First-principles data

## Cu3Ni4Co in P3m1, No. 156, (11-20) face, t_film = 3.7 Å
SOGGA results
net moment: 0.6 μB/atom

## TiCdInCl6 in P312, No. 149
DFT-PBEsol results
net moment: 0.1 μB/atom

## Co6U3ScGe2 in P3m1, No. 156
AM05 results
net moment: 0.1 μB/atom

## Ni3PtCo in I4mm, No. 107
DFT-HSE06 results
net moment: 1.0 μB/atom

## FeCoPtNi in R3m, (11-20) surface, 6.5 Å film
DFT-PBEsol results
net moment: 1.4 μB/atom

## MoCuO4 in Cmcm, No. 63, (110) face, t_film = 4.8 Å
DFT-PBEsol results
net moment: 0.2 μB/atom

## PtCo2Ir in R-3m, No. 166, (10-10) face, t_film = 7.6 Å
DFT-PBEsol results
net moment: 1.0 μB/atom

## Ga2InFe13 in Amm2, No. 38
DFT-r2SCAN results
net moment: 2.1 μB/atom

## CuAgCo2 in I4/mmm, No. 139, (100) face, t_film = 5.3 Å
DFT-HSE06 results
remark: doubtful: the cells may be in different spin or electronic states, so their differences needn't come from the stated change
net moment: 1.0 μB/atom

## NiCo4, thin (110)-oriented layer, ≈8-Å-thick layer, film plane {210} in the underlying cubic frame, outermost Co exchanged for Cu
DFT-PBEsol results
net moment: 1.1 μB/atom

## Co5NbSc4 in P4/mmm, No. 123, (110) face, t_film = 8.7 Å
DFT-HSE06 results
net moment: 0.3 μB/atom

## Ni2Fe7, thin (0001)-oriented layer, ≈7-Å-thick layer, film plane {111} in the underlying cubic frame, outermost Fe exchanged for Ru
DFT-HSE06 results
net moment: 2.3 μB/atom

## MnSr2O3F in P4/nmm, No. 129
DFT-PBEsol results
remark: not the ground state
net moment: 0.6 μB/atom

## AmCl3 in P63/m, No. 176
r2SCAN+SOC results
net moment: 1.5 μB/atom

## FeCuCa2O3S, thin (100)-oriented layer, ca. 8 Å thick, outermost iron exchanged for cobalt
DFT-HSE06 results
net moment: 0.5 μB/atom

## Sn4FeMn in I422, No. 97, (100) face, t_film = 9.7 Å
DFT-HSE06 results
net moment: 1.1 μB/atom

## ULiN2 in I41/amd, No. 141, (001) face, t_film = 16.5 Å
DFT-PBEsol results
net moment: 0.2 μB/atom

## Co2RuLa in R3m, No. 160, (11-20) face, t_film = 8.3 Å
DFT-r2SCAN results
net moment: 1.0 μB/atom

## NpBr3 in P63/m, No. 176, (0001) face, t_film = 6.5 Å
DFT-PBEsol results
net moment: 1.0 μB/atom

## NiCo3 in R-3m, No. 166, (11-20) face, t_film = 7.3 Å
HSE03 results
net moment: 1.7 μB/atom

## PtCo2, thin (110)-oriented layer, ≈7-Å-thick layer, film plane {100} in the underlying cubic frame, outermost Co exchanged for Fe
PBEsol+SOC results
net moment: 1.6 μB/atom

## CoRuY2, thin (110)-oriented layer, ca. 7 Å thick, outermost cobalt exchanged for iron
DFT-PBEsol results
net moment: 0.5 μB/atom

## MnTiS4 in P2/m, No. 10, 2D slab, 2L
r2SCAN+rVV10 results
net moment: 0.5 μB/atom

## V2Ni3 in Cmcm, (100) surface, 6.3 Å film
DFT-PBEsol results
net moment: 0.5 μB/atom

## Ga6CrLa2 in Fm-3m, No. 225, (110) face, t_film = 12.6 Å
DFT-PBEsol results
remark: not the ground state
net moment: 0.3 μB/atom

## Co8Cr in I4/mmm, No. 139
DFT-r2SCAN results
remark: doubtful: the cells may be in different spin or electronic states, so their differences needn't come from the stated change
net moment: 1.9 μB/atom

## Fe2USi2 in I4/mmm, No. 139, (100) face, t_film = 3.9 Å
DFT-PBEsol results
net moment: 0.0 μB/atom

## Pd6FeMg in P4/mmm, No. 123
DFT-PBEsol results
net moment: 0.5 μB/atom

## Rh3CoGa4 in P4/mmm, (110) surface, 8.4 Å film
DFT-PBEsol results
net moment: 0.0 μB/atom

## SnEuF7 in P21, No. 4, (001) face, t_film = 8.1 Å
DFT-r2SCAN results
net moment: 0.7 μB/atom

## Co3Ta in P63/mmc, No. 194, (10-10) face, t_film = 8.8 Å
HSEsol results
net moment: 0.8 μB/atom

## DyVO4 in I41/a
DFT-PBEsol results
net moment: 0.8 μB/atom